- isolated Co(ads) at step B (triangular microfacet) of Au(111): transition-state theory on r2SCAN+rVV10 (remark: this method missed its lab check on barriers) Γ_hop per path for step descent at 25 °C 53000 s⁻¹, Γ_hop per path for step descent at 100 °C 1.9e+06 s⁻¹, Γ_hop per path for step descent at 250 °C 1.2e+08 s⁻¹, Γ_hop per path for step descent at 400 °C 1.1e+09 s⁻¹
- a single Cr adatom at a B step (with a triangular microfacet) of Pd(111): transition-state theory on RPBE with PBEsol's prefactor (remark: the same calculation in r2SCAN+rVV10 missed its lab check on barriers; the adatom is metastable, as it's lower once it enters or rearranges the surface; the slab's magnetism may be an artefact) Γ_hop per path for step descent at 25 °C 300 s⁻¹, Γ_hop per path for step descent at 100 °C 30000 s⁻¹, Γ_hop per path for step descent at 250 °C 5.6e+06 s⁻¹, Γ_hop per path for step descent at 400 °C 1e+08 s⁻¹
- lone Bi adatom at a step of Al(100) whose edge runs along a close-packed row: transition-state theory on RPBE with r2SCAN+rVV10's prefactor (remark: the same calculation in r2SCAN+rVV10 missed its lab check on barriers) Γ_hop per path for step descent at 25 °C 0.46 s⁻¹, Γ_hop per path for step descent at 100 °C 150 s⁻¹, Γ_hop per path for step descent at 250 °C 100000 s⁻¹, Γ_hop per path for step descent at 400 °C 4e+06 s⁻¹
- a single Mn adatom at a close-packed step of Ag(100): transition-state theory on r2SCAN+rVV10 (remark: this method missed its lab check on barriers) Γ_hop per path for step descent at 25 °C 10 s⁻¹, Γ_hop per path for step descent at 100 °C 2200 s⁻¹, Γ_hop per path for step descent at 250 °C 970000 s⁻¹, Γ_hop per path for step descent at 400 °C 2.9e+07 s⁻¹